First-principles data

cubic NiZnGe (F$\bar{4}$3m, no. 216) by r²SCAN -> mean Bader basin volume (Ni) 13.3 Å³, mean Bader basin volume (Zn) 12.9 Å³, mean Bader basin volume (Ge) 17.5 Å³
monoclinic TlBiHg$_{2}$Br$_{4}$ (Cm, no. 8) by r2SCAN+rVV10 -> mean Bader basin volume (Tl) 31.7 Å³, mean Bader basin volume (Bi) 22.4 Å³, mean Bader basin volume (Hg) 32.7 Å³, mean Bader basin volume (Br) 36.2 Å³
trigonal AgMnIrCl$_{6}$ (P$\bar{3}$1c, no. 163) by r2SCAN+U -> mean Bader basin volume (Ag) 19.9 Å³, mean Bader basin volume (Mn) 11.4 Å³, mean Bader basin volume (Ir) 14.9 Å³, mean Bader basin volume (Cl) 26.2 Å³
Ba6Cu2Sn7 (C2/m) by r²SCAN -> mean Bader basin volume (Ba) 30.6 Å³, mean Bader basin volume (Cu) 19.5 Å³, mean Bader basin volume (Sn) 40.2 Å³
MoRh6Pd (P4/mmm) by r²SCAN -> mean Bader basin volume (Mo) 12.1 Å³, mean Bader basin volume (Rh) 14.3 Å³, mean Bader basin volume (Pd) 14.3 Å³
orthorhombic MnFeB$_{3}$ (Cmcm, no. 63) by r²SCAN -> mean Bader basin volume (Mn) 8.2 Å³, mean Bader basin volume (Fe) 9.1 Å³, mean Bader basin volume (B) 7.4 Å³
tetragonal MgPd$_{9}$Sb$_{2}$ (P4/mmm, no. 123) by r²SCAN -> mean Bader basin volume (Mg) 5.5 Å³, mean Bader basin volume (Pd) 16.8 Å³, mean Bader basin volume (Sb) 16.9 Å³
orthorhombic CsLiCdP$_{2}$O$_{7}$ (Pmc2$_{1}$, no. 26) by r²SCAN -> mean Bader basin volume (Cs) 35.9 Å³, mean Bader basin volume (Li) 3.0 Å³, mean Bader basin volume (Cd) 15.6 Å³, mean Bader basin volume (P) 2.9 Å³, mean Bader basin volume (O) 17.0 Å³
CoNi4Zn5 (P4/mmm) by r²SCAN -> mean Bader basin volume (Co) 12.3 Å³, mean Bader basin volume (Ni) 12.0 Å³, mean Bader basin volume (Zn) 11.3 Å³
tetragonal CsIn$_{4}$Br$_{5}$ (I4/mmm, no. 139) by r2SCAN+rVV10 -> mean Bader basin volume (Cs) 37.6 Å³, mean Bader basin volume (In) 33.4 Å³, mean Bader basin volume (Br) 41.0 Å³
orthorhombic CeBeH$_{5}$ (Imm2, no. 44) by r²SCAN -> mean Bader basin volume (Ce) 18.2 Å³, mean Bader basin volume (Be) 1.9 Å³, mean Bader basin volume (H) 7.4 Å³
tetragonal La$_{5}$AgIn$_{4}$ (P4/mmm, no. 123) by r²SCAN -> mean Bader basin volume (La) 26.1 Å³, mean Bader basin volume (Ag) 30.1 Å³, mean Bader basin volume (In) 35.5 Å³
orthorhombic LiIn$_{3}$Cl$_{4}$ (Pmn2$_{1}$, no. 31) by r2SCAN+rVV10 -> mean Bader basin volume (Li) 3.6 Å³, mean Bader basin volume (In) 28.3 Å³, mean Bader basin volume (Cl) 30.4 Å³
tetragonal ZnAu$_{2}$I$_{4}$ (I$\bar{4}$2m, no. 121) by r2SCAN+rVV10 -> mean Bader basin volume (Au) 28.8 Å³, mean Bader basin volume (Zn) 15.7 Å³, mean Bader basin volume (I) 41.0 Å³
monoclinic dichromium nitride (P2/c, no. 13) by r²SCAN -> mean Bader basin volume (Cr) 11.3 Å³, mean Bader basin volume (N) 9.6 Å³
Y12Co6Pt (Im-3) by r²SCAN -> mean Bader basin volume (Y) 19.4 Å³, mean Bader basin volume (Co) 25.2 Å³, mean Bader basin volume (Pt) 43.8 Å³